DFT results

Q: What does PET-OMat-S (machine-learned potential) give for TaW3Rh2 [Cmmm]?
A: The volume is 15.7 Å^3/atom.

Task: estimate the HSE06 result for CsNaCrCl6 [P312] (on the lattice of CsNaMoCl6).
Answer: largest atomic spin magnetic moment 2.782 μ_B

Task: estimate the SCAN result for Ba2Mg2P2O [I4/mmm].
Answer: hole effective mass m_h* harmonically averaged over directions 0.695 mₑ

Q: What does r2SCAN give for hexagonal perovskite barium nickelate ((10-10) plane strained biaxially by +1.5%) (remark: without LO-TO splitting)?
A: The highest-frequency Γ mode without LO–TO splitting is 637 cm⁻¹.

Q: What does rVV10+U give for BaNiZnAl2 [I4mm]?
A: The density of states within about 0.2 eV of the Fermi energy is 0.753 states/eV per atom.

Q: What does r2SCAN give for CsKSe [C2/m] (keeping the CsTlSe lattice)?
A: The lowest q = 0 optical phonon frequency ν_opt (minus sign if imaginary) is 20.79 cm⁻¹, the average ε_∞ is 3.510 and the orientationally averaged refractive index in the long-wavelength limit is 1.873.

Task: estimate the LDA result for VWSi2C4 [P3m1].
Answer: computed E_gap 0.00 eV

Q: What does r2SCAN give for MoRu2Ag [P4/mmm]?
A: The density of states within about 0.2 eV of the Fermi energy is 1.227 states/eV per atom, the average Fermi velocity is 3.943 10⁵ m/s, the intraband plasma frequency ω_p (isotropic average) is 6.705 eV, the bare in-plane plasma frequency ω_p,ab is 7.502 eV, the Drude plasma frequency for light polarized along c is 4.724 eV and the direction-averaged resistivity scaling figure of merit (ρ_0λ) is 5.548 10⁻¹⁶ Ω m².

Task: estimate the WC result for Ba2MgCd3Ge4 [C222] (remark: doubtful).
Answer: density of states within about 0.2 eV of the Fermi energy 0.357 states/eV per atom

Q: What does r2SCAN+D3(BJ) give for In2Ga2STe2Se [Pm]?
A: The volumetric mass density is 5.192 g cm⁻³, the mean distance to the closest neighbouring atom is 2.521 Å, the a is 6.896 Å, the lattice parameter b is 3.992 Å, the c-axis length is 8.949 Å and the lattice parameter β (conventional cell) is 107.3 °.

Task: estimate the r2SCAN+D3(BJ) result for Zr2TaIr [Cmmm].
Answer: density of states within about 0.4 eV of the Fermi energy 0.838 states/eV per atom

Q: What does PBEsol give for AcInTe2 [P21/m] (remark: without LO-TO splitting)?
A: The highest-frequency Γ mode without LO–TO splitting is 149 cm⁻¹.

Q: What does HSE06 give for InAu2Sb [Pmmm] (remark: doubtful)?
A: The density of states within about 0.2 eV of the Fermi energy is 0.320 states/eV per atom.

Task: estimate the r2SCAN result for Hg3ZnSe4 [R3m] ((11-20) plane strained biaxially by -1%) (remark: without LO-TO splitting).
Answer: highest-frequency Γ mode without LO–TO splitting 218 cm⁻¹

Task: estimate the DD-r2SCANH+SOC result for BaSnF6 [Fm-3m] (+1.6% biaxial strain in the (001) plane).
Answer: computed direct band gap 12.79 eV

Task: estimate the DD-PBE0+SOC result for BeCdSi2P4 [I-4].
Answer: computed E_gap 1.91 eV

Q: What does HSE06 give for zincblende magnesium selenide ((001) plane strained biaxially by +3%)?
A: The computed direct band gap is 3.408 eV.
As measured, unstrained MgSe (zincblende, F-43m) has a band gap of 4.0 eV.

Task: estimate the HSE12 result for NiCu [Pmma] (keeping the PtCu lattice).
Answer: density of states within about 0.2 eV of the Fermi energy 0.264 states/eV per atom, electron spin polarization in an energy window around E_F -6.35 % and largest atomic spin magnetic moment 1.029 μ_B

Q: What does SG4 give for CaAuLiGe2 [I-4m2]?
A: The volume is 18.8 Å^3/atom.

Task: estimate the PBEsol result for BaMnGa2Ge [P4/mmm] ((100) plane strained biaxially by -1.2%).
Answer: volume 19.8 Å^3/atom

Task: estimate the r2SCAN result for CuSbTe [Pnma].
Answer: lowest q = 0 optical phonon frequency ν_opt (minus sign if imaginary) 31.61 cm⁻¹, lattice thermal conductivity at 300 K, averaged over x, y and z 8.126 W/m·K and orientation-averaged phonon thermal conductivity at 300 K for isotopically pure material 8.238 W/m·K

Task: estimate the HISS result for ZrNbVN3 [P6_322].
Answer: computed E_gap 0.00 eV

Q: What does PBEsol give for AuCuSi [F-43m]?
A: The C44 is 37.98 GPa, the intraband plasma frequency ω_p (isotropic average) is 8.784 eV, the direction-averaged resistivity scaling figure of merit (ρ_0λ) is 7.246 10⁻¹⁶ Ω m², the Hill-averaged Poisson ratio is 0.395, the longitudinal sound speed in the polycrystalline material is 4.191 km/s and the shear sound speed (polycrystalline) is 1.750 km/s.

Task: estimate the evGW0@r2SCAN result for SbSe2S3F [P1] (keeping the AsSe2S3F lattice).
Answer: computed E_gap 1.60 eV

Q: What does r2SCAN give for Sr3As2O8 [R-3m]?
A: The volume is 13.9 Å^3/atom.

Task: estimate the PBEsol result for Al4SnO8 [C2/m].
Answer: computed E_gap 3.52 eV

Task: estimate the GFN1-xTB (tight binding) result for SnGe [Pmna] (remark: without LO-TO splitting).
Answer: highest-frequency Γ mode without LO–TO splitting 224 cm⁻¹

Q: What does vdW-DF2 give for B19 MoIr [Pmma] (under biaxial strain of +2% in the (001) plane, other dimensions fixed)?
A: The computed E_gap is 0.00 eV.
Experiment gives unstrained MoIr (Pmma) a band gap of 0 eV (a metal, no gap).

Task: estimate the HSE06 result for Ru3Zn [P4/mmm] (keeping the Co3Zn lattice).
Answer: computed E_gap 0.00 eV

Task: estimate the vdW-DF3-opt1 result for Cr2In [I4/mmm].
Answer: volume 14.2 Å^3/atom

Q: What does HSE06 give for Nb4CuSn [I422] (keeping the Nb4CuGa lattice)?
A: The lowest q = 0 optical phonon frequency ν_opt (minus sign if imaginary) is 96.44 cm⁻¹.

Q: What does HSE06 give for ScAgO [P4/nmm] (keeping the LuAgO lattice)?
A: The density of states within about 0.2 eV of the Fermi energy is 0.213 states/eV per atom.